We ran r²SCAN on Pd4AuSe8 (space group F-43m) and found that its Au 5d PDOS per atom integrated over occupied states is 9.5, its Au 5d-band center vs. EF (occupied states) is -4.32 eV, its Pd 4d PDOS per atom integrated over occupied states is 8.7, its Pd 4d-band center vs. EF (occupied states) is -4.21 eV, its Se 4p PDOS per atom integrated over occupied states is 4.3 and its Se 4p-band center vs. EF (occupied states) is -3.64 eV.
We ran r²SCAN on Ce2Li2Ge3 (space group Cmcm) and found that its average partial charge on lithium by Bader partitioning is 0.84 e, its average partial charge on cerium by Bader partitioning is 1.38 e and its average partial charge on germanium by Bader partitioning is -1.48 e.